Simulation summary

Q: What does r2SCAN meta-GGA give for ZrGeO4 [Cmmm] ((001)-plane biaxial strain: -3%)?
A: The longest Zr bond length in the first coordination shell is 2.061 Å and the lattice strain Δd/d_0 of the (001) planes is 2.284 %.

Task: estimate the r²SCAN+D3(BJ) result for ZrSn2S2Se4 [C2/m] (pressurized to 0.5 GPa).
Answer: longest Zr bond length in the first coordination shell 2.733 Å and relative volume variation -1.796 %